Calculated properties

| Crystal | Space group | Theory | Calculated density [g cm⁻³] | E_compound − E_competing phases [meV per atom] | Cohesive energy [eV per atom] |
|---|---|---|---|---|---|
| Ta2Te3O14 | P2_1/c | DFT (r2SCAN) | 7.23 | 3 | 5.01 |